First-principles data

crystal  symmetry  case  functional  surface energy per unit area [J m-2]
D022 Ni3Ta  -  (101) surface plane, terminated by half a layer of Ni, with Ni and Ta beneath  r2SCAN  3.06
InAgSeS  Cc  (010) surface plane, Ag-terminated, with InSeS beneath  r2SCAN+rVV10  0.51